DFT results

When the etch step (*Ge)(*GeH)2GeH + NF2(g) → (*Ge)(*GeH)2Ge• + NHF2(g) (NF2• taking H) on (110)-oriented germanium in which every top surface atom carries one H atom (computational cell spanning 1.36 nm² in the surface plane) is calculated with r2SCAN+rVV10, the N-H distance at the transition state (a bond that the reaction forms) is 1.48 Å, the germanium–hydrogen separation in the transition state for the bond that breaks is 1.67 Å and the lower bound on the imaginary frequency of the transition state is 916 cm-1.